Computed values

| compound | space group | system | method | remark | result |
|---|---|---|---|---|---|
| CdBe4S3Se2 | R3m | - | GGA-PBEsol | - | bulk modulus K 79 GPa |
| Ga2PAs | R3m | - | GGA-PBEsol | - | average volume per atom 21.4 Å3/atom |
| CoNi3B2 | Fmm2 | (001) in-plane biaxial strain of +1.5% | GGA-PBE | - | unit-cell edge length a 4.299 Å; b 7.143 Å; lattice parameter c 6.966 Å; density 7.968 g/cm^3; mean distance to the closest neighbouring atom 2.131 Å; shortest B nearest-neighbour distance 2.118 Å |
| cubic antiperovskite Sr3NP | - | - | GGA-PBEsol | - | bulk modulus K 54 GPa |
| GeSi3O8 | C2 | under biaxial strain of +1.6% in the (001) plane, other dimensions fixed | rigid-ion Morse (force field) | - | strain energy per atom 1.052 meV per atom; mean in-plane normal stress in the tension-positive convention 0.698 GPa |
| Sr6Pr2Fe4O15 | C2 | - | r²SCAN | 4f levels left out | theoretical band gap on the k-point mesh, which may exceed the true gap (0 if below 0.1 eV) 2.37 eV |
| Ni4InGaSn2 | Pmmm | - | GGA-PBEsol | - | DOS within ~0.2 eV of EF 0.331 states/eV per atom |
| CaPbHfTiO6 | Pm | P = 3 GPa | GGA-PBEsol | doubtful: the cells may differ in a second way, such as a distortion that only some of them made, so their differences needn't come from the stated change | directionally averaged hole effective mass (harmonic mean) 0.965 m₀ |
| GeSiO4 | Cmmm | on the lattice of SnSiO4 | GGA-PBEsol | doubtful | low-frequency dielectric constant 25.1 |
| Au3Ag | Pm-3m | on the lattice of Au3Zn | GGA-PBEsol | - | mean distance to the closest neighbouring atom 2.844 Å; avg. NN distance at the Ag site (12 neighbors) 2.844 Å |
| Bi2FeScO6 | P4/mmm | - | HSE | - | theoretical band gap Eg 0.00 eV |
| TiTa2NbCo8 | R3m | - | GGA-PBE | - | DOS within ~0.4 eV of EF 1.399 states/eV per atom; spin polarization near EF -9.36 %; maximum local spin moment 0.353 μ_B |
| TiGeSiO6 | P2 | under biaxial strain of -3% in the (001) plane, other dimensions fixed | r²SCAN | - | mean distance to the closest neighbouring atom 1.656 Å; shortest Si nearest-neighbour distance 1.593 Å; longest Si bond length in the first coordination shell 1.601 Å |
| Nb4TiCN4 | R3m | - | r²SCAN | - | unit-cell edge length a 3.097 Å; lattice parameter c 38.35 Å; density 7.625 g/cm^3; mean distance to the closest neighbouring atom 2.174 Å; shortest Nb nearest-neighbour distance 2.166 Å; longest Nb bond length in the first coordination shell 2.263 Å |
| NiCuAl | P3m1 | - | SevenNet-0 (machine-learned potential) | - | bulk modulus K 128 GPa |
| Mn2RhCoGe2 | P-6m2 | - | GGA-PBEsol | - | magnetic moment 1.01 μB/atom |
| BaFe2PbO6 | P4/mmm | (001) in-plane biaxial strain of -2.4% | r²SCAN | - | magnetic moment 0.77 μB/atom |
| Al4NPAs2 | P-42m | - | GFN1-xTB (tight binding) | - | average volume per atom 18.9 Å3/atom |
| Mg3Cd3Zn2O8 | Pmm2 | (001) in-plane biaxial strain of +1.5% | GGA-PBE | - | average volume per atom 11.6 Å3/atom |
| HfS2 | - | atomically thin sheet | GGA-PBE | - | ionisation energy 6.40 eV |
| HgGeBi2 | P3m1 | at the lattice parameters of HgSiBi2 | LDA (VWN) | - | DOS within ~0.2 eV of EF 0.499 states/eV per atom; Fermi velocity averaged over the Fermi surface 4.714 10⁵ m/s |
| RuCo2NiSi8 | R3m | under uniaxial strain of -1.5% in the [11-20] direction | r²SCAN | - | mean lateral strain ε_lat 0.549 % |
| AuCuCoSn | P3m1 | - | GGA-PBEsol | - | frequency of the lowest Γ-point optical mode (negative values denote imaginary frequencies) 103.3 cm^-1 |
| ZrTiO4 | Pmn2_1 | (001) in-plane biaxial strain of +2% | GGA-PBE | - | electron band mass 0.96 m₀ |